Simulation summary

CsGaOSe [Pmm2], at 1 GPa
functional: GGA-PBEsol
cell volume per atom: 24.4 Å³ per atom

rhombohedral bismuth iron oxide [R3c], -1.5% biaxial strain in the (0001) plane
functional: MACE-MPA-0 (machine-learned potential)
elastic strain energy: 5.477 meV atom⁻¹
average in-plane normal stress (+ tensile, − compressive): -4.450 GPa

Ba2ZrPbO6 [P4/mmm]
functional: GGA-PBEsol
remark: doubtful: it includes the strain energy of another functional's geometry
E_f: -2.56 eV atom⁻¹

W2Mo2S5Se3, 2D form, +3.6% uniaxial strain in its plane, at right angles to a shortest lattice vector
functional: MS2
remark: doubtful
electron affinity: 4.06 eV